Relaxed structures from a DFT study of the aqueous cleavage of the Si-H bond of Si(OSiH3)3-H (a cluster model of silicon's native oxide) by H3PO4; 3 further explicit waters

They can include metastable forms and fragments. Learned potentials proposed many of the starting structures.

An intermediate (19 H, 10 O, 1 P and 4 Si atoms, singlet), relaxed in B3LYP-D4 in a continuum of water:
34
pbc="F F F"
Si -3.458 0.806 -2.402
O -2.391 0.931 -1.171
Si -0.756 0.497 -0.793
O -1.2 -0.477 0.499
Si -2.745 -0.773 1.056
O -0.342 2.078 -0.385
Si -1.355 3.398 -0.239
H -0.469 -0.084 -2.113
O 2.44 0.203 1.692
P 2.313 0.612 0.191
O 3.627 0.237 -0.525
O 2.244 2.175 0.096
O 1.079 -0.001 -0.43
O 0.687 -1.605 2.119
O 2.316 -3.433 0.792
O 4.477 -2.072 -0.054
H -3.22 -0.431 -3.192
H -3.353 1.972 -3.318
H -4.832 0.764 -1.844
H -2.562 -1.71 2.19
H -3.398 0.459 1.548
H -3.581 -1.426 0.024
H -2.41 3.158 0.768
H -1.948 3.779 -1.538
H -0.472 4.493 0.23
H 1.76 -0.506 1.985
H 4.808 -2.506 -0.857
H 1.29 2.424 -0.07
H 0.299 -1.756 2.995
H -0.034 -1.247 1.541
H 1.804 -3.788 0.049
H 1.696 -2.832 1.265
H 4.002 -0.733 -0.344
H 3.683 -2.606 0.236
